formula, space group, method, remark, conduction-band effective mass [mₑ]
SiH8, I-4m2, r2SCAN+D3(BJ), doubtful, 0.82